Computed values

## iron selenide (FeSe2) (P-421m)
r²SCAN results
shear modulus: 7 GPa
modulus of elasticity in tension: 18 GPa

## LiZn2AlTe4 (I-42m)
r²SCAN+rVV10 results
shear modulus: 20 GPa
modulus of elasticity in tension: 51 GPa